Computed values

| compound | symmetry | case | method | remark | result |
|---|---|---|---|---|---|
| 2H-Ag | - | (0001) biaxial strain, ε = +1.5% | PBE+D3(BJ) | without LO-TO splitting | maximum zone-center phonon frequency (no LO-TO splitting) 184 1/cm |
| cubic GaAl$_{3}$N$_{4}$ | P$\bar{4}$3m | P = 8 GPa | PBEsol | - | lattice parameter a 4.355 Å; mass density 4.157 g/cc; average nearest-neighbor distance 1.879 Å; minimum first-shell coordination distance d$_{min}$ of Ga 1.926 Å; largest Ga–ligand distance in the first coordination shell 1.926 Å; ΔV/V$_{0}$ -3.671 % |